Calculated properties

Compound; Space group; Case; Method; Remark; Surface formation energy [J m-2]
orthorhombic NiMoO4; Cmcm; (110) surface plane, 9.4 Å film; DFT-r2SCAN; -; 2.27
hexagonal CuTiGe; P63mc; (11-20) surface plane, 4.1 Å film; PET-OMAD-S (machine-learned potential); -; 1.60
tetragonal InSnBi; I4mm; (100) surface plane, 7.2 Å film; PET-OMat-S (machine-learned potential); -; 0.25
trigonal Ba2MgF6; P-3m1; (10-10) surface plane, 9.9 Å film; optB88-vdW; doubtful: it includes the strain energy of another functional's geometry; 0.89
tetragonal SrNi2Si2N; I4/mmm; (100) surface plane, 3.8 Å film; DFT-HSE06; doubtful: it includes the strain energy of another functional's geometry; 1.41
TiAg2Cu3Al4; Cm; (010) surface, 6.2 Å film; DFT-r2SCAN; -; 1.18
hexagonal Au2SnBi; P-6m2; (11-20) surface plane, 6.7 Å film; DFT-PBEsol; -; 0.66
monoclinic Ti3Cu2Al4; C2/m; (010) surface plane, 4.2 Å film; DFT-r2SCAN; -; 1.75